DFT results

DD-PBE0 on HSE06 geometries predicts that Co on La's site in hexagonal La2O3 [P-3m1] (charge +3, spin 5/2, about Cs symmetry) (remark: a lower, rearranged state exists) has a net spin on all the Co atoms of 3.23 electrons, a net spin on all the La atoms of 0.02 electrons and a net spin on all the O atoms of 1.74 electrons.

r2SCAN on HSE06 geometries gives a substitutional Co dopant (Co_Ge) in germanium (spin-1/2 defect with charge 0, symmetry close to C3v, in the experimental host lattice) (remark: may be spin-contaminated) a net spin on all the Co atoms of 1.67 electrons and a net spin on all the Ge atoms of -0.67 electrons.

PBEsol on HSE06 geometries gives Co on Hf's site in HfZrO4 [Pc] (polar orthorhombic phase, Hf and Zr in alternate (001) planes, charge -3, spin 1, about C1 symmetry) a net spin on all the Co atoms of 1.99 electrons, a net spin on all the Hf atoms of -0.01 electrons, a net spin on all the O atoms of 0.10 electrons and a net spin on all the Zr atoms of -0.09 electrons.

r2SCAN on HSE06 geometries predicts that Ga on Si's site next to interstitial Co in diamond cubic Si [Fd-3m] (charge 0, spin 1, about C3v symmetry) has a net spin on all the Co atoms of 1.64 electrons, a net spin on all the Ga atoms of 0.07 electrons and a net spin on all the Si atoms of 0.29 electrons.